Computed values

| Crystal | System | Method | Remark | Result |
|---|---|---|---|---|
| an α-In2Se3-type monolayer of In2Se3 in its polar form | the polar form is taken with its fourfold metal below and sixfold above, in an applied vertical field D/ε0, positive upward, atoms held fixed, steps are vacuum above minus below, without the applied field's own drop | GGA-PBEsol | not checked against measurements | electrostatic potential step at D/ε_0 = -2 V/nm -2929.7 mV; electrostatic potential step at D/ε_0 = -1 V/nm -2081.0 mV; electrostatic potential step at D/ε_0 = -0.4 V/nm -1571.5 mV; electrostatic potential step at D/ε_0 = 0 V/nm -1231.8 mV; electrostatic potential step at D/ε_0 = 0.4 V/nm -892.1 mV; electrostatic potential step at D/ε_0 = 1 V/nm -382.3 mV |
| AbA-BcB-stacked parallel H-MoTe2 bilayer | anions in capital letters, lowest plane first, field D/ε0 applied along the stacking axis, positive bottom to top, atoms not allowed to move, steps give the vacuum over the slab relative to that under it, omitting the drop the field alone would produce | HSE06 on r2SCAN+rVV10 geometries | not checked against measurements | electrostatic potential step at D/ε_0 = -2 V/nm -2546.7 mV; electrostatic potential step at D/ε_0 = 0 V/nm -51.1 mV; electrostatic potential step at D/ε_0 = 2 V/nm 2444.1 mV |
| an antiparallel bilayer of SnS2 in AbC AcB stacking | sites lettered from the bottom, anions in capitals, in an applied vertical field D/ε0, positive upward, atoms held fixed, steps are vacuum above minus below, without the applied field's own drop | r2SCAN+rVV10 | not checked against measurements | electrostatic potential step at D/ε_0 = -2 V/nm -1895.8 mV; electrostatic potential step at D/ε_0 = -1 V/nm -944.1 mV; electrostatic potential step at D/ε_0 = -0.4 V/nm -373.5 mV; electrostatic potential step at D/ε_0 = 0 V/nm 7.2 mV; electrostatic potential step at D/ε_0 = 0.4 V/nm 387.8 mV; electrostatic potential step at D/ε_0 = 1 V/nm 958.5 mV |
| antiparallel bilayer SnSe2 with AbC AcB stacking | anions in capital letters, lowest plane first, field D/ε0 applied along the stacking axis, positive bottom to top, atoms not allowed to move, steps give the vacuum over the slab relative to that under it, omitting the drop the field alone would produce | HSE06 on r2SCAN+rVV10 geometries | not checked against measurements | electrostatic potential step at D/ε_0 = -2 V/nm -2091.7 mV; electrostatic potential step at D/ε_0 = 0 V/nm 14.5 mV; electrostatic potential step at D/ε_0 = 2 V/nm 2120.8 mV |
| AbBcA BaCcB-stacked bilayer In2S3 (α-In2Se3 structure) with the tetrahedral sides facing outward | anions in capital letters, lowest plane first, field D/ε0 applied along the stacking axis, positive bottom to top, atoms not allowed to move, steps give the vacuum over the slab relative to that under it, omitting the drop the field alone would produce | LDA | not checked against measurements | electrostatic potential step at D/ε_0 = -2 V/nm -3137.5 mV; electrostatic potential step at D/ε_0 = -1 V/nm -1559.6 mV; electrostatic potential step at D/ε_0 = -0.4 V/nm -613.3 mV; electrostatic potential step at D/ε_0 = 0 V/nm 17.5 mV; electrostatic potential step at D/ε_0 = 0.4 V/nm 648.5 mV; electrostatic potential step at D/ε_0 = 1 V/nm 1594.9 mV |
| 3L-MoSe2 in the AbA-BcB-AbA configuration | anions in capital letters, lowest plane first, field D/ε0 applied along the stacking axis, positive bottom to top, atoms not allowed to move, steps give the vacuum over the slab relative to that under it, omitting the drop the field alone would produce | LDA | not checked against measurements | electrostatic potential step at D/ε_0 = -2 V/nm -3379.1 mV; electrostatic potential step at D/ε_0 = -1 V/nm -1692.7 mV; electrostatic potential step at D/ε_0 = -0.4 V/nm -677.1 mV; electrostatic potential step at D/ε_0 = 0 V/nm 0.0 mV; electrostatic potential step at D/ε_0 = 0.4 V/nm 677.1 mV; electrostatic potential step at D/ε_0 = 1 V/nm 1692.7 mV |
| 3L-WSe2 in the AbA-BcB-AbA configuration | anions in capital letters, lowest plane first, field D/ε0 applied along the stacking axis, positive bottom to top, atoms not allowed to move, steps give the vacuum over the slab relative to that under it, omitting the drop the field alone would produce | LDA | not checked against measurements | electrostatic potential step at D/ε_0 = -2 V/nm -3372.2 mV; electrostatic potential step at D/ε_0 = -1 V/nm -1686.3 mV; electrostatic potential step at D/ε_0 = -0.4 V/nm -674.6 mV; electrostatic potential step at D/ε_0 = 0 V/nm 0.0 mV; electrostatic potential step at D/ε_0 = 0.4 V/nm 674.6 mV; electrostatic potential step at D/ε_0 = 1 V/nm 1686.3 mV |
| stack of 3 WS2 monolayers arranged AbA, BcB, CaC from bottom to top | anions in capital letters, lowest plane first, field D/ε0 applied along the stacking axis, positive bottom to top, atoms not allowed to move, steps give the vacuum over the slab relative to that under it, omitting the drop the field alone would produce | LDA | not checked against measurements | electrostatic potential step at D/ε_0 = -2 V/nm -3264.1 mV; electrostatic potential step at D/ε_0 = -1 V/nm -1711.5 mV; electrostatic potential step at D/ε_0 = -0.4 V/nm -780.1 mV; electrostatic potential step at D/ε_0 = 0 V/nm -159.1 mV; electrostatic potential step at D/ε_0 = 0.4 V/nm 461.9 mV; electrostatic potential step at D/ε_0 = 1 V/nm 1393.3 mV |